DFT results

Task: estimate the r2SCAN result for an O atom (neighbours Zn at 1.89 Å (which has 4 O), Zn at 1.92 Å (4 O), Zn at 1.96 Å (4 O), Zn at 2.04 Å (5 O); 3.36 Å from the defect) at an O vacancy (charge +2; the missing O was bonded to 4 Zn; nearest metals Zn at 1.7 Å, Zn at 2.1 Å, Zn at 2.9 Å, Zn at 2.9 Å and Zn at 3.0 Å) in amorphous In-Zn oxide (In:Zn = 1:5) (remark: such values missed their lab check; a learned potential made the glass).
Answer: ¹⁷O quadrupolar coupling constant C_Q 1.51 MHz and quadrupole asymmetry parameter η 0.86

Q: What does LC-ωPBE-D3(BJ)/SMD//B3LYP-D4 give for the aqueous cleavage of the Si-O bond of Si(OCH3)2(CH2OC(O)(CH2CH2CH3))-OCH3 by acid hydrolysis with H3O⁺ (3 further explicit waters, etchant at 1 mol/L, associative path) (remark: this method missed its lab check; the change with temperature is unreliable; probably too high, as the hydronium must stay beside the bond)?
A: The decadic logarithm of the Eyring–Polanyi rate per bond in s⁻¹ at 80 °C with etchant at 1 mol dm⁻³ is 0.4 and the decadic logarithm of the Eyring–Polanyi rate per bond in s⁻¹ at 160 °C with etchant at 1 mol dm⁻³ is 0.6.

Task: estimate the transition-state theory on rev-vdW-DF2//r²SCAN+rVV10 result for the reaction [C6H17N2Si]* + TiCl4 → Cl* + [C6H17N2Si]TiCl3* at a full inhibitor layer of bis(dimethylamino)dimethylsilane (bound by SiMe2(NMe2)2 → SiC6H17N2* + ½ H2; 1.9 per nm²) on Ru (0001), bare (1.57 nm² cell, gas at 10 Pa) (remark: not checked against measurements; from a constrained structure, not a true saddle; the adsorbed precursor is ionized, so this holds only at about one per cell; with estimated vibrations).
Answer: log10 of the surface reaction rate constant relative to the adsorbed state, k in s⁻¹, T = 250 °C 7.7

Task: estimate the r²SCAN+rVV10 result for the previously bare (111) facet of bixbyite-phase Y2O3 on which O atoms at an areal density of 1.5 nm⁻² have each been replaced with 2 Cl (1.94 nm² cell).
Answer: back bonds broken per computational cell 0.0

Task: estimate the r²SCAN+rVV10 result for the band of the rock of SiH2 bonded to two Si (one mode per cell) at the reacting site before the step Cl* + H* → HCl(g) (with both atoms from the first of two neighbouring top atoms that aren't dimerised (SiH-Cl and SiH-H); each site atom also has an outer H) on otherwise H-covered Si(001)-2×1 (2.4 nm² cell) (remark: not checked against measurements; this method's intensities are noisy on Si and Ge, and weak ones by twofold or more; less sure, as it couples to atoms that were held).
Answer: IR intensity per cell with the field normal to the surface 0.0 km/mol

Q: What does DD-r²SCAN give for F on O's site next to Si on Hf's site in HfO2 (space group Pca21) (in its lowest form at each charge) (remark: not checked against measurements)?
A: The charge-state +1 relaxation volume, Fermi level pinned to the valence band edge is 4.1 Å3, the relaxation volume at charge +1, Fermi level at the bottom of the conduction band is 6.0 Å3, the dE_f/dε_∥ ((001) biaxial strain, tension positive, charge state +1, EF = E_VBM) is -82 meV/% and the dE_f/dε (uniaxial stress ∥ [100], tensile ε > 0, q = +1, EF = E_VBM) is -73 meV/%.

Task: estimate the HSE06 on r²SCAN geometries result for a Zn atom (bonded to 5 O; to 4 O without the defect; 2.52 Å from the defect) at interstitial H (charge -1; as a hydroxyl; nearest metals Zn at 2.4 Å, Zn at 2.5 Å, In at 2.5 Å, Zn at 2.5 Å and In at 2.9 Å) in amorphous In-Ga-Zn oxide (In:Ga:Zn = 5:1:6) (remark: such values missed their lab check; a learned potential made the glass; metals trap two of the electrons, and in HSE06 such forms are almost never as stable as charge +1; includes a lasting rearrangement of the glass).
Answer: nuclear quadrupole coupling constant C_Q of ⁶⁷Zn 30.4 MHz

Task: estimate the HSE06 on r²SCAN+rVV10 geometries result for Ruddlesden-Popper-type Sr3Zr2O7 (stress-free) (remark: not checked against measurements).
Answer: energy relative to 2 perovskite SrZrO3 + 1 rock-salt SrO 48.8 meV per formula unit